DFT results

* the reaction Al(Me-amd)I* → Al(Me-amd)* + I* on Al/Cu-terminated η2-CuAl(001) (axes b < c < a), Me-amd: N,N'-dimethylacetamidinate: harmonic transition-state theory on rev-vdW-DF2 (remark: this method missed its lab check on barriers; the saddle has no imaginary mode on a rigid slab) log10 of the rate constant of the forward reaction in s⁻¹ at 200 °C 6.6, log10 of the rate constant of the forward reaction in s⁻¹ at 300 °C 7.7, log10 of the rate constant of the forward reaction in s⁻¹ at 400 °C 8.4, log10 of the site-normalized backward rate constant in s⁻¹ at unit coverages, 300 °C 12.2
* H loss from SiH₂I₂* to give SiHI₂* and H* on the Si-terminated (101̄2) facet of TaSi₂ already carrying 15.7 F adatoms per nm², simulation cell of 1.53 nm² in the surface plane: harmonic transition-state theory on optB88-vdW//rev-vdW-DF2 (remark: the same calculation in rev-vdW-DF2 missed its lab check on clean surfaces' barriers; the surface itself rearranges; it may split as it lands; the layer has a lower arrangement that the search missed; the layer rearranges into a lower form than its reference; the search may have missed a lower arrangement of the layer; may include a further rebuilding of the surface) log10 of the rate constant of the forward reaction in s⁻¹ at 200 °C 0.1, log10 of the rate constant of the forward reaction in s⁻¹ at 300 °C 2.2, log10 of the rate constant of the forward reaction in s⁻¹ at 400 °C 3.7
* *NH₃ → *NH₂ + *H on C₂H₅*-precovered Ru(0001), 3.9 C₂H₅* nm⁻², simulation cell of 1.02 nm² in the surface plane: harmonic transition-state theory on rev-vdW-DF2 (remark: this method missed its lab check on clean surfaces' barriers) log10 of the rate constant of the forward reaction in s⁻¹ at 200 °C 1.6, log10 of the rate constant of the forward reaction in s⁻¹ at 300 °C 3.6, log10 of the rate constant of the forward reaction in s⁻¹ at 400 °C 5.0, log10 of the site-normalized backward rate constant in s⁻¹ at unit coverages, 300 °C 0.8, log10(reaction probability per collision from the gas) at 300 °C, site blocking by the layer ignored -6.3
* reaction Cu(Me-amd)* → Cu* + Me-amd* on Al/Cu-terminated θ-CuAl2(101), Me-amd: N,N'-dimethylacetamidinate: harmonic transition-state theory on optB88-vdW//rev-vdW-DF2 (remark: the same calculation in rev-vdW-DF2 missed its lab check on barriers) log10 of the rate constant of the forward reaction in s⁻¹ at 200 °C 8.4, log10 of the rate constant of the forward reaction in s⁻¹ at 300 °C 9.1, log10 of the rate constant of the forward reaction in s⁻¹ at 400 °C 9.5, log10 of the site-normalized backward rate constant in s⁻¹ at unit coverages, 300 °C 9.9, log10 of the reaction probability per gas-surface collision at 300 °C 0.0
* reaction Co(acac)3* → Co(CH3C(O)CHC(CH2)O)(acac)2* + H* on Co/Si-terminated CoSi(100) precovered with 10.2 H per nm², 1.56 nm² cell, acac: acetylacetonate: harmonic transition-state theory on optB88-vdW//rev-vdW-DF2 (remark: the same calculation in rev-vdW-DF2 missed its lab check on clean surfaces' barriers; may be too fast, as any rise to the separated fragments isn't counted) log10 of the rate constant of the forward reaction in s⁻¹ at 200 °C -1.9, log10 of the rate constant of the forward reaction in s⁻¹ at 300 °C 0.1, log10 of the rate constant of the forward reaction in s⁻¹ at 400 °C 1.5, log10(reaction probability per collision from the gas) at 300 °C, site blocking by the layer ignored -11.3
* the reaction Rh(C2H4)2(acac)* → Rh(C2H4)(acac)* + C2H4* on Rh(111) precovered with 7.6 CO per nm², 1.57 nm² cell, acac: acetylacetonate: harmonic transition-state theory on rev-vdW-DF2 (remark: this method missed its lab check on clean surfaces' barriers; the barrier may be far too high, as the path may not begin at the reactant's lowest pose; a lower path may have been missed; no saddle was found on the path; may be too fast, as any rise to the separated fragments isn't counted) log10 of the rate constant of the forward reaction in s⁻¹ at 200 °C 7.6, log10 of the rate constant of the forward reaction in s⁻¹ at 300 °C 9.1, log10 of the rate constant of the forward reaction in s⁻¹ at 400 °C 10.2
* the reaction Ni(Me-amd)* → Ni* + Me-amd* on Ni/Si-terminated NiSi(010) (axes b < a < c), Me-amd: N,N'-dimethylacetamidinate: harmonic transition-state theory on r²SCAN+rVV10//rev-vdW-DF2 (remark: the same calculation in rev-vdW-DF2 missed its lab check on barriers; the barrier may be too low, as DFT didn't follow the whole path) log10 of the rate constant of the forward reaction in s⁻¹ at 200 °C 6.4, log10 of the rate constant of the forward reaction in s⁻¹ at 300 °C 7.6, log10 of the rate constant of the forward reaction in s⁻¹ at 400 °C 8.4, log10 of the site-normalized backward rate constant in s⁻¹ at unit coverages, 300 °C 5.2
* reaction HfCpCl3* + H* → HfCl3* + CpH* on Si-terminated HfSi(210) (axes b < c < a): harmonic transition-state theory on RPBE//rev-vdW-DF2 (remark: only an estimate, as no saddle converged) common logarithm of the rate constant of the forward reaction in s⁻¹ per site, at 200 °C and unit coverages -13.2, common logarithm of the rate constant of the forward reaction in s⁻¹ per site, at 300 °C and unit coverages -8.7, common logarithm of the rate constant of the forward reaction in s⁻¹ per site, at 400 °C and unit coverages -5.5, log10 of the site-normalized backward rate constant in s⁻¹ at unit coverages, 300 °C -4.6
* the reaction N2H4* → 2 NH2* on Pt(111): harmonic transition-state theory on optB88-vdW//rev-vdW-DF2 (remark: the same calculation in rev-vdW-DF2 missed its lab check on barriers; only an estimate, as no saddle converged) log10 of the rate constant of the forward reaction in s⁻¹ at 200 °C 6.9, log10 of the rate constant of the forward reaction in s⁻¹ at 300 °C 7.8, log10 of the rate constant of the forward reaction in s⁻¹ at 400 °C 8.5, log10 of the site-normalized backward rate constant in s⁻¹ at unit coverages, 300 °C 3.1, log10 of the reaction probability per gas-surface collision at 300 °C 0.0
* reaction Zr(cyclo[C(CH2)CHCHCHCH])* → Zr* + cyclo[C(CH2)CHCHCHCH]* on Si-terminated ZrSi2(021) (axes c < a < b): harmonic transition-state theory on rev-vdW-DF2 (remark: this method missed its lab check on barriers; a much lower path may exist) log10 of the rate constant of the forward reaction in s⁻¹ at 200 °C -11.8, log10 of the rate constant of the forward reaction in s⁻¹ at 300 °C -7.4, log10 of the rate constant of the forward reaction in s⁻¹ at 400 °C -4.4, log10 of the site-normalized backward rate constant in s⁻¹ at unit coverages, 300 °C 5.2
* reaction MoCp2Cl2* → Mo(cyclo[CCHCHCHCH])CpCl2* + H* on Mo(110) precovered with 9.1 NH per nm², simulation cell of 1.75 nm² in the surface plane: harmonic transition-state theory on RPBE//rev-vdW-DF2 (remark: the layer rearranges into a higher form than its reference, and a lower one may exist; an adsorbed state may be short-lived; the layer has a lower arrangement that the search missed; the barrier may be too low, as DFT didn't follow the whole path; may be too fast, as any rise to the separated fragments isn't counted; the reactant is unbound in this method, so this means little) log10 of the rate constant of the forward reaction in s⁻¹ at 200 °C -4.0, log10 of the rate constant of the forward reaction in s⁻¹ at 300 °C -1.3, log10 of the rate constant of the forward reaction in s⁻¹ at 400 °C 0.6
* Ni(CO)₃* → Ni(CO)₂* + CO* on Al-terminated Ni₂Al₃(101̄1): harmonic transition-state theory on optB88-vdW//rev-vdW-DF2 (remark: the same calculation in rev-vdW-DF2 missed its lab check on barriers; a bond is so stretched that an adsorbate may be little more than its pieces) log10 of the rate constant of the forward reaction in s⁻¹ at 200 °C 10.1, log10 of the rate constant of the forward reaction in s⁻¹ at 300 °C 10.6, log10 of the rate constant of the forward reaction in s⁻¹ at 400 °C 10.9